Computed values

Within rev-vdW-DF2, CoI2* dissociation to CoI* + I* on the CoSi2(110) surface exposing both Co and Si (remark: this method missed its lab check; DFT didn't follow the whole path) is found to have an activation barrier relative to the adsorbed reactant of 0.08 eV. CO_ad → C_ad + O_ad on the (100) surface of Ir was studied in r²SCAN+rVV10//rev-vdW-DF2 (remark: the same calculation in rev-vdW-DF2 missed its lab check), where its activation barrier relative to the adsorbed reactant equals 2.19 eV and its transition-state energy referenced to the vapor-phase reactant equals -0.29 eV. Within optB88-vdW//rev-vdW-DF2, surface reaction Mo(PF3)6* → Mo(PF3)5* + PF3* over Si-terminated tetragonal MoSi2(112) pre-covered by 2.4 Cl atoms per square nanometre (1.65 nm² of surface per periodic cell) (remark: the same calculation in rev-vdW-DF2 missed its lab check on clean surfaces' barriers) is found to have an activation barrier relative to the adsorbed reactant of 1.48 eV, a transition-state energy referenced to the vapor-phase reactant of 0.59 eV and an E_TS(covered) − E_TS(clean), both relative to the gas phase of 0.08 eV. the loss of one H atom from adsorbed HCOOH to the Mo(110) surface, leaving HCOO* and H*, at a (CH3)3CN precoverage of 2.9 per nm² (1.75 nm² of surface per periodic cell) was studied in optB88-vdW//rev-vdW-DF2 (remark: the same calculation in rev-vdW-DF2 missed its lab check on clean surfaces' barriers), where its activation barrier relative to the adsorbed reactant equals 0.46 eV and its E_a,rev (from separately adsorbed products) equals 1.91 eV. CH3CH2C* dissociation to CH3CHC* + H* over Si-terminated HfSi(210) (lattice constants b < c < a) was studied in RPBE//rev-vdW-DF2, where its activation barrier relative to the adsorbed reactant equals 0.65 eV. Within rev-vdW-DF2, the reaction AlH(N(CH3)2)2* → Al(N(CH3)2)2* + H* on Al/Ru-terminated RuAl(110) (remark: this method missed its lab check; the top lies below the separated reactants or products) is found to have an activation barrier relative to the adsorbed reactant of 0.13 eV and a transition-state energy referenced to the vapor-phase reactant of -3.35 eV. the loss of one H atom from adsorbed CH3CH2OH to the Ru(0001) surface, leaving CH3CHOH* and H*, at a C2H5 precoverage of 4.9 per nm² (1.02 nm² of surface per periodic cell) was studied in optB88-vdW//rev-vdW-DF2 (remark: the same calculation in rev-vdW-DF2 missed its lab check on clean surfaces' barriers; the layer has a lower arrangement that the search missed; the barrier may be too high, as the path starts above the reactants' lowest state; the search may have missed a lower arrangement of the layer), where its activation barrier relative to the adsorbed reactant equals 1.13 eV, its E_a,rev (from separately adsorbed products) equals 0.81 eV, its transition-state energy referenced to the vapor-phase reactant equals 0.43 eV and its E_TS(covered) − E_TS(clean), both relative to the gas phase equals 0.56 eV. Within optB88-vdW//rev-vdW-DF2, the CH3CH2I* → C2H5* + I* step on the (111) facet of Rh precovered with 1.3 hfac per nm² (1.57 nm² cell, hfac: hexafluoroacetylacetonate) (remark: the same calculation in rev-vdW-DF2 missed its lab check on clean surfaces' barriers; further bonds break past the saddle) is found to have an activation barrier relative to the adsorbed reactant of 0.32 eV and an E_a,rev (from separately adsorbed products) of 1.51 eV. the reaction HfH(NH2)CpCl* → HfH(NH2)Cl* + (Cp)* on Hf/N-terminated HfN(100) was studied in optB88-vdW//rev-vdW-DF2 (remark: the same calculation in rev-vdW-DF2 missed its lab check), where its activation barrier relative to the adsorbed reactant equals 1.80 eV. the reaction Ni(Me-amd)2* → Ni(Me-amd)* + Me-amd* on Al/Ni-terminated NiAl(110) precovered with 2.4 Me-amd per nm² (1.64 nm² cell, Me-amd: N,N'-dimethylacetamidinate) was studied in r²SCAN+rVV10//rev-vdW-DF2 (remark: the same calculation in rev-vdW-DF2 missed its lab check on clean surfaces' barriers; an adsorbed state may be short-lived; the barrier may be far too high, as the path may not begin at the reactant's lowest pose; the saddle has no imaginary mode on a rigid slab), where its activation barrier relative to the adsorbed reactant equals 0.66 eV. the reaction Al(hfac)* → Al* + hfac* on Al/Cu-terminated θ-CuAl2(101) (hfac: hexafluoroacetylacetonate) was studied in RPBE//rev-vdW-DF2 (remark: a much lower path may exist), where its activation barrier relative to the adsorbed reactant equals 1.00 eV. the reaction (MeCp)* → cyclo[C(CH3)CHCCHCH]* + H* on Al-terminated D023-ZrAl3(110) was studied in r²SCAN+rVV10//rev-vdW-DF2 (remark: the same calculation in rev-vdW-DF2 missed its lab check), where its activation barrier relative to the adsorbed reactant equals 1.31 eV. Within optB88-vdW//rev-vdW-DF2, the elementary step Ni(CH2CHCH2)2* → Ni(CH2CHCH2)(CH2CHCH)* + H* on NiSi2(111) (Si termination) with N(CH3)2 pre-adsorbed at 2.6 per nm² (1.15 nm² of surface per periodic cell) (remark: the same calculation in rev-vdW-DF2 missed its lab check on clean surfaces' barriers) is found to have an activation barrier relative to the adsorbed reactant of 1.44 eV, a transition-state energy referenced to the vapor-phase reactant of -0.84 eV and an E_TS(covered) − E_TS(clean), both relative to the gas phase of 0.77 eV. Within optB88-vdW//rev-vdW-DF2, the reaction cyclo[C(CH2)CCHCHCH]* → cyclo[C(CH)CCHCHCH]* + H* on Si-terminated PtSi(011) (axes b < a < c) precovered with 15.8 Si per nm² (1.58 nm² of surface per periodic cell) (remark: the same calculation in rev-vdW-DF2 missed its lab check on clean surfaces' barriers; the surface itself rearranges; the layer rearranges into a higher form than its reference, and a lower one may exist; the search may have missed a lower arrangement of the layer) is found to have an activation barrier relative to the adsorbed reactant of 1.25 eV and an E_TS(covered) − E_TS(clean), both relative to the gas phase of -0.55 eV. the surface step Si3H8* → SiH3SiH2* + SiH3* on silicon/titanium-terminated C54-TiSi2(131), cell axes a < b < c was studied in optB88-vdW//rev-vdW-DF2 (remark: the same calculation in rev-vdW-DF2 missed its lab check; it probably has a faster way to split; only an estimate, as no saddle converged), where its activation barrier relative to the adsorbed reactant equals 0.16 eV and its transition-state energy referenced to the vapor-phase reactant equals -1.73 eV. the reaction Al(CH3CH(CH2)CH3)(iPr-amd)* → Al(CH3CH(CH2)CH3)* + iPr-amd* on Al/Cu-terminated η2-CuAl(001) (axes b < c < a) (iPr-amd: N,N'-diisopropylacetamidinate) was studied in rev-vdW-DF2 (remark: this method missed its lab check), where its activation barrier relative to the adsorbed reactant equals 0.97 eV. Within RPBE//rev-vdW-DF2, the reaction Mo(NH3)(PF3)2* → Mo(PF3)2* + NH3* on Mo/N-terminated β-Mo2N(001) is found to have an activation barrier relative to the adsorbed reactant of 0.45 eV. Within RPBE//rev-vdW-DF2, SiHCl3* dissociation into SiCl3* and H* on Si-terminated Mo3Si(110) with 7.4 preadsorbed Br atoms per nm² (1.35 nm² of surface per periodic cell) (remark: the layer rearranges into a higher form than its reference, and a lower one may exist; DFT didn't follow the whole path; the reactant is unbound in this method, so this means little) is found to have an activation barrier relative to the adsorbed reactant of 2.47 eV.